According to r2SCAN+rVV10, CoC4N2H4Cl2 [Cmmm] (remark: has imaginary modes; without LO-TO splitting) has a highest zone-center phonon of 3242 cm⁻¹.